rev-vdW-DF2 predicts that CCHCHCHCCHCHC_ads on rhodium (111) has a d(C_ads–Rh_surf), shortest of 1.96 Å and a longest intra-adsorbate C-C bond length of 1.50 Å.